{"compound": "intermetallic Dy2Ni2Sn", "space_group": "P4/mbm, #127", "method": "r²SCAN", "energy of formation [eV per atom]": -0.6}
{"compound": "intermetallic La8Cu2Zn", "space_group": "C2/m, #12", "method": "r²SCAN", "interband ε2 (3 eV)": 8.2, "interband ε2 (5 eV)": 4.6}
{"compound": "Cu5As", "space_group": "P-62m", "method": "r²SCAN", "states at the Fermi level [per eV per atom]": 0.35}
{"compound": "La2Ta2O7F2", "space_group": "C2/m, #12", "method": "r²SCAN", "energy of formation [eV per atom]": -3.7}